First-principles data

amorphous InGaZnO$_{4}$ with a low mass density of 5.53 g cm⁻³, Zn atom (bonded to 3 O and 1 H; to 4 O without the defect; 1.88 Å from the defect) at an O vacancy holding two H (charge 0; as two H on metals; the missing O was bonded to 2 In and 2 Zn; nearest metals In at 2.0 Å, Zn at 2.2 Å, In at 2.3 Å, Zn at 2.5 Å and Zn at 3.5 Å) by LAK on r²SCAN geometries (remark: such values missed their lab check; a learned potential made the glass) → C_Q(⁶⁷Zn) 34.3 MHz